[r2SCAN with spin–orbit coupling] AgMgPO4 in P-1: valence-band spin splitting Δv = 0.00 meV, coefficient α of the SOC-induced valence-band spin splitting = 0.00 eV Å, conduction-band spin splitting Δc = 0.00 meV, spin-splitting parameter α of the conduction band = 0.00 eV Å
[r2SCAN with spin–orbit coupling] sodium sulfite (Na2SO3) in P-3: valence-band spin splitting Δv = 0.00 meV, coefficient α of the SOC-induced valence-band spin splitting = 0.00 eV Å, conduction-band spin splitting Δc = 0.00 meV, spin-splitting parameter α of the conduction band = 0.00 eV Å
[r2SCAN with spin–orbit coupling] BaSr(CN2)I2 in Cm: valence-band spin splitting Δv = 0.00 meV, conduction-band spin splitting Δc = 0.00 meV
[r2SCAN with spin–orbit coupling] C10H12N4O5S in P1: valence-band spin splitting Δv = 0.00 meV, conduction-band spin splitting Δc = 0.00 meV
[r2SCAN with spin–orbit coupling] C14H13N5O2S in P-1: valence-band spin splitting Δv = 0.00 meV, coefficient α of the SOC-induced valence-band spin splitting = 0.00 eV Å, conduction-band spin splitting Δc = 0.00 meV, spin-splitting parameter α of the conduction band = 0.00 eV Å
[r2SCAN with spin–orbit coupling] Na3LiPb3O8 in R-3m: valence-band spin splitting Δv = 0.00 meV, coefficient α of the SOC-induced valence-band spin splitting = 0.00 eV Å, conduction-band spin splitting Δc = 0.00 meV, spin-splitting parameter α of the conduction band = 0.00 eV Å
[r2SCAN with spin–orbit coupling] Fr2NaSbBr6 in Fm-3m: valence-band spin splitting Δv = 0.00 meV, coefficient α of the SOC-induced valence-band spin splitting = 0.00 eV Å, conduction-band spin splitting Δc = 0.00 meV, spin-splitting parameter α of the conduction band = 0.00 eV Å
[r2SCAN with spin–orbit coupling] BaZr4(PO4)6 in R-3: valence-band spin splitting Δv = 0.00 meV, coefficient α of the SOC-induced valence-band spin splitting = 0.00 eV Å, conduction-band spin splitting Δc = 0.00 meV, spin-splitting parameter α of the conduction band = 0.00 eV Å
[r2SCAN with spin–orbit coupling] Zn2GeF6 in P-31m: valence-band spin splitting Δv = 0.00 meV, coefficient α of the SOC-induced valence-band spin splitting = 0.00 eV Å, conduction-band spin splitting Δc = 0.00 meV, spin-splitting parameter α of the conduction band = 0.00 eV Å
[r2SCAN with spin–orbit coupling] Mg2SiS4 in I-42m: valence-band spin splitting Δv = 9 meV, conduction-band spin splitting Δc = 0.00 meV
[r2SCAN with spin–orbit coupling] Zn4B2O7 in C2: valence-band spin splitting Δv = 0.00 meV, conduction-band spin splitting Δc = 0.00 meV
[r2SCAN with spin–orbit coupling] NaAtBr2 in R-3m: valence-band spin splitting Δv = 0.00 meV, coefficient α of the SOC-induced valence-band spin splitting = 0.00 eV Å, conduction-band spin splitting Δc = 0.00 meV, spin-splitting parameter α of the conduction band = 0.00 eV Å
[r2SCAN with spin–orbit coupling] NaAg(NO3)2 in C2/c: valence-band spin splitting Δv = 0.00 meV, coefficient α of the SOC-induced valence-band spin splitting = 0.00 eV Å, conduction-band spin splitting Δc = 0.00 meV, spin-splitting parameter α of the conduction band = 0.00 eV Å
[r2SCAN with spin–orbit coupling] Ca2Ga2O2Se3 in P-3m1: valence-band spin splitting Δv = 0.00 meV, coefficient α of the SOC-induced valence-band spin splitting = 0.00 eV Å, conduction-band spin splitting Δc = 0.00 meV, spin-splitting parameter α of the conduction band = 0.00 eV Å
[r2SCAN with spin–orbit coupling] Rb2Li2GeO4 in P-1: valence-band spin splitting Δv = 0.00 meV, coefficient α of the SOC-induced valence-band spin splitting = 0.00 eV Å, conduction-band spin splitting Δc = 0.00 meV, spin-splitting parameter α of the conduction band = 0.00 eV Å
[r2SCAN with spin–orbit coupling] LaAgSnTe3 in P21/m: valence-band spin splitting Δv = 0.00 meV, coefficient α of the SOC-induced valence-band spin splitting = 0.00 eV Å, conduction-band spin splitting Δc = 0.00 meV, spin-splitting parameter α of the conduction band = 0.00 eV Å
[r2SCAN with spin–orbit coupling] K2(SH)(SeH) in Pm: valence-band spin splitting Δv = 0.00 meV, conduction-band spin splitting Δc = 0.00 meV, spin-splitting parameter α of the conduction band = 0.08 eV Å
[r2SCAN with spin–orbit coupling] C16H15N3O3S in P-1: valence-band spin splitting Δv = 0.00 meV, coefficient α of the SOC-induced valence-band spin splitting = 0.00 eV Å, conduction-band spin splitting Δc = 0.00 meV, spin-splitting parameter α of the conduction band = 0.00 eV Å
[r2SCAN with spin–orbit coupling] La2Pd2O7 in Fd-3m: valence-band spin splitting Δv = 0.00 meV, coefficient α of the SOC-induced valence-band spin splitting = 0.00 eV Å, conduction-band spin splitting Δc = 0.00 meV, spin-splitting parameter α of the conduction band = 0.00 eV Å
[r2SCAN with spin–orbit coupling] CaSbO3 in R3: valence-band spin splitting Δv = 3 meV, conduction-band spin splitting Δc = 0.00 meV, spin-splitting parameter α of the conduction band = 0.07 eV Å
[r2SCAN with spin–orbit coupling] C4H8Li2N8O10 in P-1: valence-band spin splitting Δv = 0.00 meV, coefficient α of the SOC-induced valence-band spin splitting = 0.00 eV Å, conduction-band spin splitting Δc = 0.00 meV, spin-splitting parameter α of the conduction band = 0.00 eV Å
[r2SCAN with spin–orbit coupling] Li4RhSbO6 in C2: valence-band spin splitting Δv = 15 meV, coefficient α of the SOC-induced valence-band spin splitting = 0.12 eV Å, conduction-band spin splitting Δc = 16 meV
[r2SCAN with spin–orbit coupling] Al2B12H12 in Fm-3: valence-band spin splitting Δv = 0.00 meV, coefficient α of the SOC-induced valence-band spin splitting = 0.00 eV Å, conduction-band spin splitting Δc = 0.00 meV, spin-splitting parameter α of the conduction band = 0.00 eV Å
[r2SCAN with spin–orbit coupling] Cs2Mg2InCl7 in I4/mmm: valence-band spin splitting Δv = 0.00 meV, coefficient α of the SOC-induced valence-band spin splitting = 0.00 eV Å, conduction-band spin splitting Δc = 0.00 meV, spin-splitting parameter α of the conduction band = 0.00 eV Å
[r2SCAN with spin–orbit coupling] CsBiSnBr6 in P312: valence-band spin splitting Δv = 41 meV, conduction-band spin splitting Δc = 300 meV
[r2SCAN with spin–orbit coupling] LaBSe3 in P21/c: valence-band spin splitting Δv = 0.00 meV, coefficient α of the SOC-induced valence-band spin splitting = 0.00 eV Å, conduction-band spin splitting Δc = 0.00 meV, spin-splitting parameter α of the conduction band = 0.00 eV Å
[r2SCAN with spin–orbit coupling] KAlO2 in Fd-3m: valence-band spin splitting Δv = 0.00 meV, coefficient α of the SOC-induced valence-band spin splitting = 0.00 eV Å, conduction-band spin splitting Δc = 0.00 meV, spin-splitting parameter α of the conduction band = 0.00 eV Å
[r2SCAN with spin–orbit coupling] Na8OI3Br3 in R-3m: valence-band spin splitting Δv = 0.00 meV, coefficient α of the SOC-induced valence-band spin splitting = 0.00 eV Å, conduction-band spin splitting Δc = 0.00 meV, spin-splitting parameter α of the conduction band = 0.00 eV Å
[r2SCAN with spin–orbit coupling] Ba2InSbTe5 in Cmc21: valence-band spin splitting Δv = 58 meV, conduction-band spin splitting Δc = 20 meV, spin-splitting parameter α of the conduction band = 0.71 eV Å
[r2SCAN with spin–orbit coupling] Na3Tl3HgBr8 in R-3m: valence-band spin splitting Δv = 0.00 meV, coefficient α of the SOC-induced valence-band spin splitting = 0.00 eV Å, conduction-band spin splitting Δc = 0.00 meV, spin-splitting parameter α of the conduction band = 0.00 eV Å
[r2SCAN with spin–orbit coupling] anti-bixbyite Mg3Sb2: valence-band spin splitting Δv = 0.00 meV, coefficient α of the SOC-induced valence-band spin splitting = 0.00 eV Å, conduction-band spin splitting Δc = 0.00 meV, spin-splitting parameter α of the conduction band = 0.00 eV Å
[r2SCAN with spin–orbit coupling] CsBiIn2Br6 in R3: valence-band spin splitting Δv = 45 meV, coefficient α of the SOC-induced valence-band spin splitting = 0.50 eV Å, conduction-band spin splitting Δc = 310 meV